First-principles data

CsVS2O8 [P-3], neutral lithium at an interstitial site (Li(i)), 36-atom simulation cell
functional: PBE0-1/3
remark: doubtful
calculated maximum bandgap in the neighbourhood of the Fermi energy: 3.076 eV

lead titanate [C2/c]
functional: HISS
calculated maximum bandgap in the neighbourhood of the Fermi energy: 4.340 eV
calculated ε(lowest unoccupied) − ε(highest occupied): 4.340 eV

B5N4P [Imm2], carbon substituting for nitrogen (C(N)) (site 2 of 2), 1 out of 20
functional: HSE06
calculated maximum bandgap in the neighbourhood of the Fermi energy: 0.862 eV
calculated ε(lowest unoccupied) − ε(highest occupied): 0.000 eV

Cs3IrF6 [C2/m]
functional: HSE03
calculated maximum bandgap in the neighbourhood of the Fermi energy: 4.394 eV
calculated ε(lowest unoccupied) − ε(highest occupied): 4.394 eV

MgCuVO4 [Cmcm], chlorine substituting for oxygen (Cl(O)) (4-fold site), 1 out of 16
functional: HISS
calculated maximum bandgap in the neighbourhood of the Fermi energy: 3.353 eV
calculated ε(lowest unoccupied) − ε(highest occupied): 3.353 eV
net μ_spin per cell: 1 μB
largest local spin magnetic moment μ_spin: 0.771 μB

KAcSeTe [R3m], neutral tellurium-site vacancy (V(Te)), 28-atom simulation cell
functional: SCAN+rVV10
calculated maximum bandgap in the neighbourhood of the Fermi energy: 1.891 eV
calculated ε(lowest unoccupied) − ε(highest occupied): 0.309 eV

HHgOF [P212121], sulfur substituting for oxygen (S(O)), 1 out of 8
functional: DD-RSH-CAM
calculated maximum bandgap in the neighbourhood of the Fermi energy: 4.148 eV
calculated ε(lowest unoccupied) − ε(highest occupied): 4.148 eV

Sc2GaAl3N6 [P4mm]
functional: r2SCAN+SOC
calculated maximum bandgap in the neighbourhood of the Fermi energy: 1.121 eV
calculated ε(lowest unoccupied) − ε(highest occupied): 1.121 eV